First-principles data

| Crystal | Symmetry | Case | Functional | Remark | CBM depth below vacuum [eV] | experiment |
|---|---|---|---|---|---|---|
| MgBe2S3 | Cc | (010) surface, 16.4 Å film | DFT-r2SCAN | - | 2.62 | - |
| FeTi2O5 | Cmcm | (001) surface, 20.0 Å film | HISS | - | 2.77 | - |
| Ca2CrNbO6 | P21/c | (010) surface, 11.0 Å film | HSE12 | not the ground state | 2.62 | - |
| (100)-oriented MoAl2O6 surface | P42/mnm | 4.5 Å thin film | DFT-r2SCAN | - | 5.76 | - |
| rubidium hexafluororuthenate(V) | R-3m | (11-20) face, 3.9 Å thin film | DFT-r2SCAN | - | 6.16 | - |
| (010)-oriented Al2GaB2N5 surface | Imm2 | 14.3 Å thin film | DFT-r2SCAN | - | 1.83 | - |
| (100)-oriented NaRbO surface | P4/nmm | 6.1 Å thin film | HLE17 | - | 1.46 | - |
| (100)-oriented AuCs3Ge4 surface | Pmmn | 17.8 Å thin film | vdW-DF3-opt1 | - | 2.42 | - |
| (010)-oriented TaLi2O3 surface | C2/m | 4.4 Å thin film | WC | - | 2.78 | - |
| (010)-oriented TlK2Br3 surface | Immm | 6.5 Å thin film | DFT-HSE06 | - | 1.34 | - |
| Na2TlPO4 | I-42m | (100) surface, 5.6 Å film | DFT-PBEsol | - | 2.29 | - |
| InGa3Te2Se2 | Cm | sheet, 2 layers | rev-vdW-DF2 | doubtful | 5.09 | - |
| (10-11)-oriented CrTl2F6 surface | P-3m1 | 10.4 Å thin film | DFT-r2SCAN | - | 6.73 | - |
| (100)-oriented Al4GaP2As3 surface | I-4m2 | 4.0 Å thin film | HISS | - | 3.37 | - |
| CsInBiH | P3m1 | (11-20) surface, 7.1 Å film | DFT-r2SCAN | - | 2.49 | - |
| (100)-oriented BiSrLi surface | P4/nmm | 7.2 Å thin film | DFT-PBEsol | - | 2.62 | - |
| (100)-oriented CsClF2 surface | C2/m | 12.5 Å thin film | DFT-r2SCAN | - | 3.02 | - |
| CrPS3Te | C2/m | two-dimensional crystal, 1-layer-thick film | DFT-HSE06 | - | 4.81 | - |
| (001)-oriented tin monosulfide surface | P4/nmm | 23.0 Å thin film | DFT-PBEsol | - | 3.68 | SnS (Pnma): electron affinity 3.65 eV (single crystal, 300 K, XPS and IPES) |
| (010)-oriented wolframite-type nickel tungstate surface | - | 5.6 Å thin film | DFT-r2SCAN | not the ground state | 5.82 | - |
| YTaN2O | Pmc21 | (110) surface, 12.5 Å film | HSEsol | - | 3.09 | - |
| (100)-oriented Zn2Hg2MgSe5 surface | I-4m2 | 8.3 Å thin film | DFT-r2SCAN | - | 4.27 | - |
| (110)-oriented ZnHgSSe surface | P2221 | 4.1 Å thin film | HISS | - | 3.54 | - |
| (010)-oriented silver aluminum sulfide surface | Pna21 | 7.9 Å thin film | DFT-r2SCAN | - | 3.67 | - |
| (010)-oriented WYN3 surface | Ama2 | 14.5 Å thin film | DFT-r2SCAN | - | 3.07 | - |
| Mg3Se2Te | Cc | (010) surface, 19.4 Å film | DFT-r2SCAN | - | 3.23 | - |
| Au3TlO6 | C2/m | two-dimensional crystal, 1-layer-thick film | rVV10 | - | 5.21 | - |
| KLiBr2 | Cmcm | (010) surface, 7.2 Å film | mBEEF | - | 2.49 | - |
| (11-20)-oriented AgScTe2 surface | R3m | 8.4 Å thin film | DFT-HSE06 | - | 3.95 | - |
| (010)-oriented InAgMg2S4 surface | Cm | 10.1 Å thin film | AM05 | - | 4.03 | - |
| AuCaSb | - | slab cut parallel to the (10-10) plane, roughly 8 angstroms thick | WC | - | 4.18 | - |
| (010)-oriented Bi2RbBr7 surface | P-1 | 9.1 Å thin film | DFT-HSE06 | - | 3.74 | - |